Formula	System	Functional	Remark	Result
the reaction HCO* → CH* + O* on Ni/Si-terminated NiSi(111)	-	rev-vdW-DF2	this method missed its lab check	energy barrier for the surface reaction from the adsorbed initial state 0.55 eV
the reaction CNH* → NH* + C* on W(110)	-	RPBE//rev-vdW-DF2	-	energy barrier for the surface reaction from the adsorbed initial state 0.93 eV
bond cleavage in HCOOH* yielding COOH* and H* on the (0001) facet of Ru after preadsorption of 1.9 C5H4Et per nm²	periodic surface cell of 1.59 square nanometres	r2SCAN+rVV10//rev-vdW-DF2	the same calculation in rev-vdW-DF2 missed its lab check on clean surfaces' barriers	energy barrier for the surface reaction from the adsorbed initial state 0.15 eV; activation energy of the reverse reaction from the separately adsorbed products 1.11 eV
cyclo[C(CH3)(SiCl2)CHCHCHCH]* → MeCp* + SiCl2* on Si-terminated PtSi(011) (b < a < c)	-	r2SCAN+rVV10//rev-vdW-DF2	the same calculation in rev-vdW-DF2 missed its lab check; a much lower path may exist	energy barrier for the surface reaction from the adsorbed initial state 1.69 eV
the reaction CH2CH* → C2H2* + H* on Si-terminated TaSi2(10-12)	-	RPBE//rev-vdW-DF2	-	energy barrier for the surface reaction from the adsorbed initial state 0.76 eV
Ti(NH)F4* → Ti(NH)F3* + F* on N/Ti-terminated TiN(100)	-	RPBE//rev-vdW-DF2	-	energy barrier for the surface reaction from the adsorbed initial state 1.14 eV
process Al(acac)I_ad → AlI_ad + acac_ad on CoAl(110) (mixed Al/Co termination)	acac: acetylacetonate	RPBE//rev-vdW-DF2	a pose with a barely broken bond is lower; the saddle has no imaginary mode on a rigid slab; DFT didn't follow the whole path	energy barrier for the surface reaction from the adsorbed initial state 1.73 eV
NH2CH2CH2NH2* → NH2CH2CH2NH* + H* on Al/Ni-terminated NiAl(110)	-	optB88-vdW//rev-vdW-DF2	the same calculation in rev-vdW-DF2 missed its lab check	energy barrier for the surface reaction from the adsorbed initial state 0.84 eV; energy of the activated complex relative to the reactant in the gas phase -0.73 eV